First-principles data

At the PBE0-D3(BJ)//ωB97X-D3(BJ) level, the gas-phase dissociative electron attachment e⁻ + AlH(NH2) → AlH + NH2⁻ (remark: not checked against measurements) shows a thermochemical threshold energy at 0 K of 2.58 eV.

At the r2SCAN+rVV10//rev-vdW-DF2 level, the elementary step CH3C(C)CHC(C)CH* + * → CH3C(C)CHC(C)C* + H* on Ru(0001) (remark: not checked against measurements) shows a reaction energy (each species adsorbed separately) of -0.04 eV.

According to optB88-vdW//rev-vdW-DF2, the reaction Sc(N(CH3)2)2* → Sc(N(CH3)2)* + N(CH3)2* on Al/Sc-terminated Al3Sc(111) (remark: the same calculation in rev-vdW-DF2 missed its lab check) has an activation barrier from the adsorbed reactant of 1.03 eV.

According to PBE0-D3(BJ)//ωB97X-D3(BJ), the gas-phase dissociative ionization e⁻ + S(OH)(OiPr) → S(OiPr) + OH⁺ + 2 e⁻ (remark: not checked against measurements) has a thermochemical threshold energy at 0 K of 15.96 eV.

At the rev-vdW-DF2 level, Ir(acac)2 adsorbed on Al/Ir-terminated IrAl(110) (acac: acetylacetonate) shows a longest C-O bond length within the adsorbate of 1.43 Å and a longest Ir-O bond length within the adsorbate of 2.34 Å.

At the scalar-relativistic PBE0 level, the N–Cl pair (neutral atoms, isolated) (state: lowest found, energy reference: free atoms) (remark: not checked against measurements) shows an interaction energy (0.8 Å apart) of 68.18 eV, an interaction energy (0.9 Å apart) of 36.39 eV, an interaction energy (1 Å apart) of 18.17 eV, an interaction energy (1.1 Å apart) of 7.924 eV, an interaction energy (1.2 Å apart) of 2.271 eV and an interaction energy (1.3 Å apart) of -0.749 eV.

According to r2SCAN with semicore states, a Ga atom (bonded to 4 O at 1.83 to 1.86 Å) in amorphous In-Ga-Zn oxide (In:Ga:Zn = 2:3:1) (defect-free, quenched sample 2) (remark: such values missed their lab check; a learned potential made the glass; the sign means little, as η is near 1) has a quadrupole coupling C_Q of ⁷¹Ga of 11.3 MHz.

According to r2SCAN+rVV10//rev-vdW-DF2, the iridium (111) surface with adsorbed CH2CHCH2 (surface cell area 1.03 nm²) (remark: lies above a mixture of thinner and denser layers in rev-vdW-DF2) has a mean formation energy per adsorbate (5.8 per nm², against CH4(g) and H2(g)) of 2.83 eV.